Computed values

When rhombohedral As3 In7 N1 P3 [#160] is calculated with SevenNet-0 (machine-learned potential), the heat of formation is -0.08 eV/atom.